Simulation summary

crystal	symmetry	functional	electron effective mass m* [m₀]
orthorhombic SbOF3	Cmcm, #63	r2SCAN+rVV10	0.54
cubic Ca4Li3CsBr12	Im-3, #204	r2SCAN+rVV10	0.36
cubic ScNaRb2I6	Fm-3m, #225	r2SCAN+rVV10	2.40
orthorhombic InY3O6	Cmc2_1, #36	r2SCAN	0.50
orthorhombic SrBa2Te3	Immm, #71	r2SCAN+rVV10	0.38
monoclinic Li4P2O7	C2/c, #15	r2SCAN	0.63
K4Br3Cl	Pm-3m	r2SCAN+rVV10	0.40
K2MoF5	C2/c	r2SCAN+U	1.00
monoclinic BiCsBrF3	C2/m, #12	r2SCAN	1.30
monoclinic TiGeO4	P2_1/c, #14	r2SCAN	1.50
MgMn4O8	C2/m	r2SCAN+U	2.40
rhombohedral RhCo2CsCl8	R-3, #148	r2SCAN+U+rVV10	14.00
triclinic AlAg2BaF8	P-1, #2	r2SCAN	7.70
Pb4Ti3TeO13	R3m	r2SCAN	0.35
trigonal MnAgLiCl6	P-31c, #163	r2SCAN+U	1.90
orthorhombic SrBa2Na4As4	Immm, #71	r2SCAN+rVV10	0.50
tetragonal ZnCdSe2	P-4m2, #115	r2SCAN+rVV10	0.12
orthorhombic TiCsF5	Immm, #71	r2SCAN	5.20
monoclinic ScLi3Br4Cl2	C2, #5	r2SCAN	5.00
monoclinic PdLaRbO3	C2/m, #12	r2SCAN	0.49
Li2AgOsCl8	P-1	r2SCAN+rVV10	7.90
monoclinic PuAuBr6	C2/m, #12	r2SCAN+rVV10	4.30
trigonal SrAg2C2O6	P-3, #147	r2SCAN+rVV10	0.66
ThRuH6	R-3m	r2SCAN	0.81